Simulation summary

Calculations on Hg5Te4S in P3m1 (carriers: electrons) with HSE yield a min[E_CB2(k) − E_CB1(k)] for k near the CBM (HSE06, up to 5 eV) of 0.19 eV.
Calculations on wurtzite TeZn in P63mc with HSE yield a min[E_CB2(k) − E_CB1(k)] for k near the CBM (HSE06, up to 5 eV) of 0.06 eV and a larger of the conduction- and valence-band DOS effective masses from HSE06 of 0.452 m₀.
With HSE, we obtain for BaZnPF in P4/nmm a min[E_CB2(k) − E_CB1(k)] for k near the CBM (HSE06, up to 5 eV) of 0.96 eV.
With HSE, we obtain for AgGaMgSe3 in Cm a min[E_CB2(k) − E_CB1(k)] for k near the CBM (HSE06, up to 5 eV) of 1.98 eV.
With HSE, we obtain for Cu2BeSnS4 in I-42m a min[E_CB2(k) − E_CB1(k)] for k near the CBM (HSE06, up to 5 eV) of 1.30 eV.
Calculations on stannite Cu2SiTe4Zn with HSE yield a min[E_CB2(k) − E_CB1(k)] for k near the CBM (HSE06, up to 5 eV) of 0.76 eV.
Calculations on Ga2P4SnZn in I-42m with HSE yield a min[E_CB2(k) − E_CB1(k)] for k near the CBM (HSE06, up to 5 eV) of 0.03 eV.
Calculations on Ag2BeSiTe4 in I-4 with HSE yield a min[E_CB2(k) − E_CB1(k)] for k near the CBM (HSE06, up to 5 eV) of 0.41 eV.